According to RPBE//r2SCAN+rVV10, the etch step (*NH)2(*O)SiF + H(g) → (*NH)2SiHF + *O• (H• breaking the Si-O back bond, from the Si side; NH in place of two of the site's O neighbours) on (101)-oriented α-cristobalite SiO2 with 4.9 single surface silanol groups per square nanometer (1.63 nm² surface cell) (remark: r2SCAN+rVV10 missed its lab check on barriers; a lower path may exist; semilocal DFT tends to lower or remove radicals' barriers; the saddle may be that of another motion) has a forward barrier from the adsorbed state of 1.87 eV, a transition-state energy relative to the separated reactants of 1.92 eV, a reverse barrier (from the adsorbed state) of 1.27 eV and an overall Ea (max. rise from any state to a later state) of 1.92 eV.
According to HSE06-D3(BJ)//r2SCAN+rVV10 with a ωB97M-V cluster correction, the etch step Cl(g) → Cl (on its neighbour Si), with the surface's C-Si (the named bond) parted (the first reaction of Cl• near the C-Si dimer bond of (*Si)2(*SiCl)CCl; C in place of the reacting Si atom) on Si(100)-(2×1), with one Cl on each dimer atom (1.18 nm² cell) (remark: r2SCAN+rVV10 missed its lab check on barriers; another bond may react more easily; semilocal DFT tends to lower or remove radicals' barriers; the etchant has already bound at the start; the saddle may be that of another motion) has an Ea (relative to an intermediate) of 0.87 eV.
At the rev-vdW-DF2//r2SCAN+rVV10 level, the etch step (*Ge)2(*GeH)Ge(NH2) + HF(g) → (*Ge)2GeF(NH2) + *GeH2 (HF breaking the Ge-Ge dimer bond) on H/Ge(100)-(2×1) with H-Ge-Ge-H dimers (1.28 nm² surface cell) (remark: r2SCAN+rVV10 missed its lab check on barriers; a higher saddle may lie on the way) shows a forward barrier from the adsorbed state of 1.41 eV, a transition-state energy relative to the separated reactants of 0.66 eV and a reverse barrier of 1.16 eV.
At the RPBE//r2SCAN+rVV10 level, the etch step (*N)3Si(NH2) + HF(g) + NH3(g) → (*N)2SiF(NH2) + *NH + NH3(g) (HF breaking the Si-N back bond, with NH3 as the proton's relay) on amorphous Si3N4 with NH2 and NH surface densities of 4.3 and 4.3 nm⁻² (Si site with initial Si-N bond lengths of 1.73, 1.73, 1.79 and 1.79 Å, cleavage of the 1.79 Å bond, 1.16 nm² surface cell) (remark: r2SCAN+rVV10 missed its lab check on barriers; a higher saddle may lie on the way; a lower path may exist; its edge-sharing tetrahedra may be unusually reactive; one patch of a glass that a learned potential made; one site of one small amorphous model; other bonds change too; the saddle covers only a later part of the step; the surface is metastable, as it has a lower form) shows a forward barrier from the adsorbed state of 1.06 eV, a transition-state energy relative to the separated reactants of 0.38 eV and an overall energy barrier (largest increase from any state to a subsequent one, including desorption) of 1.06 eV.
At the RPBE//r2SCAN+rVV10 level, the reaction I* + H* → HI(g) (recombinative desorption) at facing atoms of two dimer rows (Si-I and Ge-H) on clean Si(001)-(2×1) apart from the reaction site (2.36 nm² surface cell) (remark: r2SCAN+rVV10 missed its lab check on barriers; a state with two lone dangling bonds may have a lower, spin-polarized form; no saddle was found) shows a forward reaction barrier, Ea,fwd of 1.47 eV.
According to r2SCAN+rVV10, the reaction O-H* + AlH3(NMe3) → O-AlH2(NMe3)* + H2 (first ligand exchange) on hydroxylated α-Al2O3(0001), with 15.3 bridging OH per nm² (1.37 nm² supercell) (remark: this method missed its lab check on barriers; a higher saddle may lie on the way) has a forward barrier from the adsorbed state of 0.69 eV, a transition-state energy relative to the separated reactants of -0.48 eV and a reverse barrier from the adsorbed products of 1.20 eV.
At the PBE0-D3(BJ) on r2SCAN+rVV10 geometries level, the reaction In-O + NH3 → In-NH2 + H-O of one molecule with one In-O bond in amorphous In2O3 (at the bond with the lowest transition state found) (remark: barely checked against measurements; a learned potential made the glass; probably about 0.2 eV too low, to judge by coupled cluster on molecules; the search is unsure in glasses with a metal) shows a barrier to reaction from the molecule's energetically most favourable state beside the bond of 0.28 eV.
According to rev-vdW-DF2//r2SCAN+rVV10, the etch step CH3F(g) → CH3 (on 1 O) + F (on 1 Hf), with the surface's O-Hf formed, and Hf-O parted (CH3F breaking its C-F bond) on amorphous HfO2 with an unpassivated surface (1.19 nm² surface cell) (remark: not checked against measurements; one patch of a glass that a learned potential made) has an activation energy Ea, referenced to the adsorbed state of 1.02 eV, a transition-state energy relative to the separated reactants of 0.13 eV and a reverse barrier of 1.85 eV.
At the r2SCAN+rVV10 level, the reaction Si-O + H2S → Si-SH + H-O of one molecule with one Si-O bond in glassy Si2N2O (for one representative 1.61 Å Si–O bond, attacked Si coordinated by 1 O and 3 N, leaving O by 2 Si, Si–O–Si angle 163°) (remark: barely checked against measurements; a learned potential made the glass; other bonds change too; probably about 0.2 eV too low, to judge by coupled cluster on molecules; the highest of 2 saddles; includes the molecule's move from another atom, where it may react more easily; a higher saddle may lie on the way) shows a barrier to reaction from the molecule's energetically most favourable state beside the bond of 2.63 eV.
At the RPBE//r2SCAN+rVV10 level, the etch step CH2F2(g) → CH2F (on 1 Cu) + F (on 1 Cu), with the surface's Cu-Cu and Cu-Cu formed (CH2F2 breaking its C-F bond) on clean Cu2O(111) surface (1.24 nm² surface cell) (remark: not checked against measurements; a higher saddle may lie on the way; the saddle covers only a later part of the step; the surface is metastable, as it has a lower form) shows a forward barrier from the adsorbed state of 1.46 eV, a transition-state energy relative to the separated reactants of 1.60 eV and an overall Ea (max. rise from any state to a later state) of 1.60 eV.
According to rev-vdW-DF2//r2SCAN+rVV10, the reaction B(C2H5)3(g) + H* → B(C2H5)2* + C2H6(g) (exchange with a surface group; the molecule's C atom bonds to the surface group's H atom, and the rest of the molecule stays on the surface) at a surface N adatom on H-covered AlN(0001)-2×2 with N adatoms (1.00 nm² supercell) (remark: not checked against measurements; a higher saddle may lie on the way) has a forward barrier relative to an intermediate of 1.22 eV, a transition-state energy relative to the separated reactants of -0.66 eV and a reverse activation barrier from an intermediate of 1.23 eV.
According to r2SCAN+rVV10, the reaction SiH3* → SiH2* + H* (decomposition of an adsorbed fragment; the group's H moves to a surface C atom that is bonded to its site) at the two atoms of one dimer (C-SiH3 and bare C) on otherwise H-terminated diamond(001)-(2×1) surface (1.01 nm² surface cell) (remark: this method missed its lab check on barriers) has a forward reaction barrier, Ea,fwd of 0.95 eV and a reverse barrier of 1.51 eV.